DFT results

* Ga2SiSe (space group I-42d): r2SCAN + spin-orbit coupling valence-band Δ_SO 0.19 eV, spin splitting ΔE_VB 0.00 meV, spin-orbit-induced spin splitting in the conduction band 18 meV
* MgAlCrS4 (space group Imma): r2SCAN conduction-band effective mass 0.84 m_e